* Zn$_2$Pt$_5$Pd$_2$ (space group C2/m, No. 12): r2SCAN meta-GGA intensity reflection coefficient at 450 nm 63 %, intensity reflection coefficient at 550 nm 68 %, intensity reflection coefficient at 633 nm 71 %, intensity reflection coefficient at 650 nm 71 %
* Ir$_3$Hf$_2$Sc (space group P4/mmm, No. 123): r2SCAN meta-GGA N_3d(E$_F$) of Sc in states/(eV·Sc atom) 0.29, N_5d(E$_F$) of Hf in states/(eV·Hf atom) 0.68, N_5d(E$_F$) of Ir in states/(eV·Ir atom) 0.35
* MgAg2Zn2 (space group P4/mbm): r2SCAN meta-GGA bare conduction-electron plasma energy E$_p$ 6.24 eV, lowest of the three principal unscreened plasma energies 5.92 eV, lowest plasmon frequency 10.77 eV, −ε$_1$/ε$_2$ at 633 nm 0.72, solar-weighted absorptance of an optically thick sample 25 %, visible light transmission (VLT) through a 10 nm film 13 %
* AcCe$_5$N$_6$ (space group C2/m, No. 12): r2SCAN meta-GGA DOS at E$_F$ 0.90 per eV per atom